According to PET-OMat-S (machine-learned potential), NbTaP$_2$ (space group Pmm2) ((010) in-plane biaxial strain of -1.5%) has an average volume per atom of 15.8 Å³ per atom.

According to DFT-PBEsol, PbHgSe$_2$ (space group P-4m2) has a largest normal-mode wavenumber at the simulation cell's Brillouin-zone center of 159.6 cm⁻¹ and a mixing energy relative to HgSe and PbSe in the F-43m structure of 39.02 meV/atom.

According to PET-OMat-S (machine-learned potential), BaSiN$_2$ (space group I-42d) (+2.4% biaxial strain parallel to (110), zero out-of-plane strain) (remark: without LO-TO splitting) has a highest Γ-point phonon frequency of 888 cm⁻¹.

According to DFT-r2SCAN, K2TeS2 (space group Cmc21) has an E$_{form}$ of -0.99 eV/atom.

According to SevenNet-l3i5 (machine-learned potential), SrBa$_5$O$_2$Se$_4$ (space group C2/m) has a K$_0$ of 35 GPa.

According to DFT (LDA), Zn4SeTe3 (space group I-42m) has an average volume per atom of 25.7 Å³ per atom.

According to DFT-HSE06, Mg2CdZnTe4 (space group Pmm2) (+3.38% shear strain between [010] and [100]) has a computed direct gap E$_g$,dir of 2.335 eV.

According to rMGGAC, SrLa2S2F4 (space group I4/mmm) has a CBM effective mass of 0.56 m0.

At the rev-vdW-DF2 level, SrPt$_2$SiAl (space group I-4m2) shows an average volume per atom of 19.4 Å³ per atom.

At the DFT-HSE06 level, InRh$_2$NbTa (space group Cmcm) shows an E$_{form}$ of -0.57 eV/atom.

According to DFT-HSE06, Ga7P3As2Sb2 (space group R3m) (+3.6% shear strain between [11-20] and [0001]) has a computed bandgap of 0.31 eV.

According to PET-OMAD-S (machine-learned potential), AgW$_4$ (space group I4/m) has an average volume per atom of 16.0 Å³ per atom.